Q: What does MEAM (force field) give for the (10-11) surface of hcp Cu (P63/mmc) (9.8 Å film)?
A: The E_surf is 1.28 J/m2.
In experiments on Cu (Fm-3m), the mean surface energy is 1.67 J/m² (solid-vapour, used for boundary data at 1065 C).